Calculated properties

r2SCAN molecular dynamics predicts that one impact of a neutral 50 eV Ar atom on α-cristobalite SiO2(101) with 4.9 F per nm² (incident along the normal, on a line that passes 0.67 Å from F 0.9 Å above the top and 1.21 Å from Si 0.6 Å below the top, slab at 0 K) (remark: not checked against measurements; one trajectory, not a mean) has a broken-bond count in the slab among the atoms that remain, after relaxation of 1 and a post-relaxation number of new bonds between the remaining slab atoms of 1.
r2SCAN molecular dynamics predicts that one impact of a neutral 25 eV Kr atom on clean (100) surface of silicon with buckled dimers in a p(2×2) arrangement (perpendicular incidence, nominal impact point 0.1 Å from the topmost Si, incidence axis 0.10 Å from Si in the top layer and 1.82 Å from Si 1.4 Å below that layer, T_s = 0 K) (remark: not checked against measurements; not converged with the k-mesh; one trajectory, not a mean) has a broken-bond count in the slab among the atoms that remain, after relaxation of 3 and a post-relaxation number of new bonds between the remaining slab atoms of 9.